Simulation summary

## gaseous PtCl2(cod)⁻, doublet, anion of: dichloro(1,5-cyclooctadiene)platinum
ωB97X-D3(BJ) results
center–ligand internuclear distance R(Pt–Cl): 2.426 Å
shortest Pt–C bond length (central atom to ligand): 2.112 Å
maximum Pt–C distance (central atom to ligand): 2.191 Å
Cl-Pt-Cl bond angle: 94 deg
Cl-Pt-cod angle: 133 degrees